Computed values

Compound	System	Method	Remark	Interfacial O–Ti contact density (O in the film, Ti in the electrode) [per nm²]	min. contact length (film O to electrode Ti) [angstrom]	Mean contact distance d(O_film–Ti_electrode) [angstrom]	Interfacial Zr–Ti contact density (Zr in the film, Ti in the electrode) [per nm²]	min. contact length (film Zr to electrode Ti) [angstrom]	Mean contact distance d(Zr_film–Ti_electrode) [angstrom]
a shorted capacitor of monoclinic (P21/c) ZrO2 (001) between Ti-ended TiN(111) electrodes	8 cation planes thick, clamped to the polar phase's lattice, twofold axis a along the polar phase's long axis, rock-salt TiN strained to fit the film, abrupt single-domain model, at the narrower of its two interfaces	r²SCAN+rVV10	not checked against measurements; the film reconstructed here	22.5	2.02	2.16	23.8	2.87	3.28